Simulation summary

Crystal  Space group  System  Theory  Density of states within about 0.2 eV of the Fermi level [states/eV per atom]  Spin polarisation near the Fermi level [%]  Largest spin moment on one atom [μB]
(0001)-oriented Fe₃As surface  P6₃/mmc  d_slab = 8.4 Å  HSE03  0.332  -21.57  3.242